First-principles data

Formula; Space group; System; Method; Remark; Result
zinc blende Al0.67Sc0.33N doped with 16.7% Ga on the cation sites; -; fully relaxed Al24Sc16Ga8N48 supercell, one special quasi-random structure; r2SCAN+rVV10; -; "effective coordination number of Al 4.0; mean bond length of Al 1.911 Å; effective coordination number of Sc 4.0; mean bond length of Sc 2.072 Å; effective coordination number of Ga 4.0; mean bond length of Ga 1.962 Å"
substitutional C on the O site in the Ti3AlC(001)/m-HfO2(001)/Ti3AlC(001) metal–insulator–metal stack; -; 1.5 angstrom from the electrode's outer atomic plane at interface no. 1, bonding partners 2 Hf and 1 Ti, 7.5×10¹³ per square centimetre; LAK; "one site in one model; the defect moves or rebonds away from this site; only its sign was checked against measurements"; shift of the electron barrier (positive if the effective work function rises) 0.19 eV
gaseous C2H3Cl; -; name: chloroethylene; r2SCAN-D4//ωB97X-D3(BJ); -; adiabatic ionization energy 9.63 eV
atomic C adsorbed on Al/Ni-terminated NiAl(110) precovered with 8.5 CO per nm²; -; 0.94 nm² cell; optB88-vdW//rev-vdW-DF2; "the same calculation in rev-vdW-DF2 missed its lab check on clean surfaces; the surface itself rearranges"; "formation energy (against CH4(g) and H2(g)) 3.12 eV; change in adsorption energy from the clean surface (positive if weaker) 1.12 eV"
half-monolayer (2×1) phase of O in triply coordinated sites on Mo(110); -; O atom (bonded to C, and to 2 Mo of the surface) of intact adsorbed tBuCOOH, surface coverage 0.89 nm⁻²; r2SCAN ΔSCF on r2SCAN+rVV10 geometries; not checked against measurements; "core-level O 1s binding-energy shift (relative to O bonded to C in gaseous tBuCOOH, after adding the adsorbate-free surface's work function) -0.06 eV; initial-state part of the O 1s shift (relative to O bonded to C in gaseous tBuCOOH, after adding the adsorbate-free surface's work function) 2.81 eV; final-state (screening) part of the O 1s shift (relative to O bonded to C in gaseous tBuCOOH, after adding the adsorbate-free surface's work function) -2.87 eV"
orthorhombic PtSi; Pnma; W_Si defect; RPBE; "not checked against measurements; the crystal distorts easily, so it may depend on the cell"; "formation energy relative to that of W's most stable site (extreme Pt-rich limit, where a native defect costs no energy) 2.61 eV; formation energy relative to that of W's most stable site (extreme Si-rich limit, where a native defect costs no energy) 3.77 eV; formation energy relative to that of W's most stable site (chemical potentials midway between their two extremes) 3.19 eV"
*CH3C(CH2)NC(CH3)NC(CH2)CH2 → *CH3C(CH)NC(CH3)NC(CH2)CH2 + *H over Cu(111); -; -; rev-vdW-DF2; this method missed its lab check; activation barrier from the adsorbed reactant 1.13 eV
amorphous InGaZnO4 (a-InGaZnO4); -; "O atom (bonded to 1 In and 2 Ga; 3.40 Å from the defect) at an O vacancy (charge +2; the missing O was bonded to 1 In and 2 Zn; nearest metals In at 2.2 Å, Zn at 2.4 Å, Zn at 2.5 Å, Ga at 2.7 Å and Ga at 2.8 Å)"; HSE06 on r2SCAN geometries; "such values missed their lab check; a learned potential made the glass"; quadrupole coupling C_Q of ¹⁷O 5.69 MHz
reaction Ru(cymene)(chd)(g) + 16 NH3(g) → Ru(s) + 16 HCN(g) + 27 H2(g); -; chd: 1,3-cyclohexadiene, cymene: p-cymene; ωB97M(2) with measured sublimation enthalpies; the same calculation in ωB97M-V missed its lab check; reaction enthalpy at 298 K 29.45 eV
carbon in place of oxygen in a stack of (010)-oriented monoclinic HfO2 between (110)-oriented tungsten electrodes with 5.6 additional oxygen atoms per square nanometer; -; 1.5 angstrom from the electrode's outer atomic plane at interface no. 1, bonding partners 2 Hf and 2 W, 9.4×10¹³ per square centimetre; HSE06; "one site in one model; not checked against measurements"; formation energy at the electrode's Fermi level (against graphite and O2 molecules) 4.32 eV
ScF3(100) at its sixfold site; -; reaction ScCl* + F* + HCl(g) → ScCl2* + HF(g) at a top Sc atom (originally bonded to 6 F), 1.62 nm² cell; ωB97M-V//r2SCAN+rVV10; not checked against measurements; reaction energy of the ligand's uptake 0.03 eV
wurtzite GaN; P63mc; Cr on Ga's site; r²SCAN; -; "unpaired electrons (charge +3) 0.0; unpaired electrons (charge +2) 1; unpaired electrons (charge +1) 2; unpaired electrons (charge 0) 3; local moment on the Cr atom (charge +2, in its PAW sphere) 1.06 μB; local moment on the Cr atom (charge +1, in its PAW sphere) 1.84 μB"
Co(CO)2* → Co(CO)* + CO* on Si-terminated CoSi2(111); -; -; RPBE//rev-vdW-DF2; this method puts whole depositions too far uphill; reaction energy (each species adsorbed separately) -0.55 eV
a-SiO2 with 4.1 OH/nm²; -; "reaction O-H* + (O)2Al(OiPr)* → (O)3Al* + iPrOH (later ligand exchange; following O-H* + AlMe2(OiPr) → O-AlMe(OiPr)* + CH4 and then O-H* + O-AlMe(OiPr)* → (O)2Al(OiPr)* + CH4; the grafted Al is bonded to two O, one OH and one Si of the surface), 1.45 nm² supercell"; transition-state theory on HSE06-D3(BJ)//r2SCAN+rVV10; "r2SCAN+rVV10 missed its lab check on barriers; one patch of a glass that a learned potential made; the products lie above the transition state"; "log10 of the rate constant of crossing the barrier in s⁻¹ (100 °C) 7.2; log10 of the rate constant of crossing the barrier in s⁻¹ (200 °C) 8.2; log10 of the rate constant of crossing the barrier in s⁻¹ (300 °C) 8.9; log10 of the rate constant of crossing the barrier in s⁻¹ (400 °C) 9.3"
an isolated pair of neutral F and Zn atoms; -; lowest electronic state found, the interaction energy over the bare nuclei's repulsion; scalar-relativistic r2SCAN; not checked against measurements; "screening function (0.45 Å apart) 0.0832; screening function (0.5 Å apart) 0.0666; screening function (0.6 Å apart) 0.0443; screening function (0.7 Å apart) 0.0305; screening function (0.8 Å apart) 0.0212; screening function (0.9 Å apart) 0.0142"
Rh(111) surface reaction step Rh(PF3)2(s) + AlH3Cl(s) → RhH(PF3)2(s) + AlH2Cl(s), with (s) denoting an adsorbed surface species; -; -; rev-vdW-DF2; "this method puts whole depositions too far uphill; a bond is so stretched that an adsorbate may be little more than its pieces; a ligand is bound by another atom than usual"; reaction energy (each species adsorbed separately) -0.14 eV
the gas-phase dissociation LaCl2(OMe)⁻ → LaCl2⁻ + OCH3; -; -; ωB97M-V//ωB97X-D3(BJ); not checked against measurements; dissociation energy at 0 K 4.67 eV
tetragonal PPt5Tl; P4/mmm; r2SCAN lattice parameters and atomic positions; HSE06 + Boltzmann transport with a constant mean free path; "the same calculation in r2SCAN missed its lab check; a component's sign depends on the scattering that is assumed"; "ordinary weak-field Hall coefficient at 295 K (negative if electron-like) (field along a) -1.89 ×10⁻¹⁰ m³/C; ordinary weak-field Hall coefficient at 295 K (negative if electron-like) (field along c) 27.1 ×10⁻¹⁰ m³/C; ordinary weak-field Hall coefficient at 295 K (negative if electron-like) (averaged over directions) 7.77 ×10⁻¹⁰ m³/C"
monoclinic (P21/c) HfO2 with Zr on 50% of the cation sites, with the dopants filling adjacent cation planes in turn, normal to the polar phase's c axis; -; stress-free, Hf16Zr16O64 cell; r2SCAN+rVV10; not checked against measurements; mean optical permittivity 4.74
gas-phase dissociation SiF3(NHMe)⁻ → SiF2(NHMe) + F⁻; -; -; ωB97M-V//ωB97X-D3(BJ); "not checked against measurements; the ion is at best metastable; a dipole-bound anion wouldn't show in this basis"; dissociation energy at 0 K 2.86 eV
aqueous conversion of [HfF3(H2O)5]⁺ (dodecahedral, singlet) to [HfF3(H2O)4]⁺ (capped trigonal prismatic, singlet); -; reaction balanced with liquid water; ωB97M-V/SMD//B3LYP-D4 with no outer waters; "not checked against measurements; a structure keeps a stray imaginary mode"; standard Gibbs energy change at 25 °C 3.4 kJ/mol
amorphous In-Ga-Zn oxide (In:Ga:Zn = 3:1:2); -; Zn atom (bonded to 5 O at 1.94 to 2.48 Å), defect-free, quenched sample 4; r²SCAN; "such values missed their lab check; a learned potential made the glass"; "quadrupole coupling C_Q of ⁶⁷Zn -24.3 MHz; field-gradient asymmetry η 0.87"
Ti_Hf near the a-HfO2/a-SiO2 interface; -; 7-coordinated site (all O) in amorphous HfO2, 0.4 Å away from interface 2; HSE06; "one site in one model; not converged with the cell's size; this method missed its lab check"; "transition level above valence band of amorphous HfO2 (0/-1) 3.20 eV; transition level below conduction band of amorphous HfO2 (0/-1) 2.35 eV; transition level above valence band of amorphous SiO2 (0/-1) 3.67 eV; transition level below conduction band of amorphous SiO2 (0/-1) 3.80 eV"
gas-phase dissociation Hf(CH2Ph)Cl3 → Hf(CH2Ph)Cl2 + Cl; -; -; ωB97M-V//ωB97X-D3(BJ); not checked against measurements; bond dissociation energy at 0 K 5.13 eV
clean Si(001)-2×1; -; "reaction SiCl4(g) → SiCl3* + Cl* (dissociative adsorption; the two halves go to the two atoms of one dimer) at whichever two nearby dimer atoms give the lowest path (bare Si and bare Si), 2.36 nm² cell"; RPBE//r2SCAN+rVV10; r2SCAN+rVV10 missed its lab check on barriers; "activation barrier (from the adsorbed state) 0.32 eV; transition-state energy (relative to the separated reactants) 0.57 eV; reverse barrier 2.18 eV; overall barrier (largest rise from any state to a later one) 0.57 eV"
MoO(OH)* dissociation to MoO* and OH* on the silicon-terminated hexagonal MoSi2(10-11) surface; -; -; harmonic transition-state theory on rev-vdW-DF2; "this method missed its lab check on barriers; the barrier may be far too high, as the path may not begin at the reactant's lowest pose"; "log10 of the forward rate constant in s⁻¹ (200 °C) 2.0; log10 of the forward rate constant in s⁻¹ (300 °C) 4.0; log10 of the forward rate constant in s⁻¹ (400 °C) 5.4; log10 of the backward rate constant in s⁻¹ (300 °C, per site at unit coverages) 6.1"
gas-phase dissociation Zr(NH2)(NMe2)2 → Zr(NH2)(NMe2) + NMe2; -; -; ωB97M-V//ωB97X-D3(BJ); "not checked against measurements; a ground state's spin is unsure; spin-contaminated"; bond dissociation energy at 0 K 3.93 eV
pair of neutral Ne and Br atoms in vacuum; -; lowest state found, referenced to the free atoms; scalar-relativistic CCSD(T); not checked against measurements; interaction energy (2.8 Å apart) 0.054 eV
ZrCl4 on unpassivated, bare W(110); -; not dissociated, surface concentration 0.88E14 cm-2; r2SCAN+rVV10; partly dissociated, with a bond stretched by over 18%; "shortest bond from adsorbate Zr to surface W 2.74 Å; shortest bond from adsorbate Cl to surface W 2.55 Å; largest change in Zr-Cl bond length on adsorption 0.613 Å"
individual Ag adatom on the (100) face of silver; -; -; r2SCAN+rVV10; this method missed its lab check on barriers; "hopping diffusion barrier in the easiest direction 0.542 eV; barrier for exchange with a surface atom 0.702 eV"
gas-phase negative ion formation via e⁻ + CFClBrI → CFClI + Br⁻; -; -; PBE0-D3(BJ)//ωB97X-D3(BJ); not checked against measurements; thermochemical threshold energy at 0 K -0.87 eV
dissociation of SiFI2⁻ into SiFI⁻ and I in the gas phase; -; -; ωB97M-V//ωB97X-D3(BJ); not checked against measurements; dissociation energy at 0 K 3.35 eV